With harmonic transition-state theory on RPBE//rev-vdW-DF2, we obtain for the reaction Ir(CH3C(O)CHC(CH2)O)(acac)2* → Ir(acac)2* + CH3C(O)CHC(CH2)O* on Al/Ir-terminated IrAl(110) (acac: acetylacetonate) (remark: the barrier may be far too high, as the path may not begin at the reactant's lowest pose; only an estimate, as no saddle converged) a log10(k_f/s⁻¹) at 200 °C of 13.0, a log10(k_f/s⁻¹) at 300 °C of 13.1, a log10(k_f/s⁻¹) at 400 °C of 13.1 and a log₁₀(k_−1/s⁻¹), reverse step, per site with θ = 1 for each reacting adsorbate, T = 300 °C of -0.6.